Calculated properties

When an In atom (neighbours O at 1.98, 2.06 and 2.09 Å; H at 1.90 Å; nearest metal Zn at 3.31 Å; 1.9 Å from the defect) at an O vacancy holding one H (charge 0; as H on metal; the missing O was bonded to 2 In, 1 Ga and 1 Zn; nearest metals Zn at 1.7 Å, Ga at 1.9 Å, In at 2.3 Å, In at 2.6 Å and In at 3.9 Å) in amorphous InGaZnO4 with a low mass density of 5.24 g cm⁻³ is calculated with HSE06 on r²SCAN geometries (remark: a learned potential made the glass; this form is never the stable one in HSE06), the site-projected s spin magnetisation (PAW sphere) is 0.017 electrons, the l = 1 projected spin population in the atom's PAW augmentation sphere is 0.028 electrons and the local d spin magnetization in the PAW sphere is 0.007 electrons.